Computed values

According to GGA-PBEsol, cobalt metal (Fm-3m, cubic) (tensile loading in the [111] direction, uniaxial stress state) (remark: past the first instability in PBEsol) has a magnetic moment (per 1-atom cell, at 12.5% tensile strain) of 1.69 μB, a magnetic moment (per 1-atom cell, at 15% tensile strain) of 1.7 μB, a magnetic moment (per 1-atom cell, at 17.5% tensile strain) of 1.71 μB, a magnetic moment (per 1-atom cell, at 20% tensile strain) of 1.73 μB, a magnetic moment (per 1-atom cell, at 22.5% tensile strain) of 1.74 μB and a magnetic moment (per 1-atom cell, at 25% tensile strain) of 1.75 μB.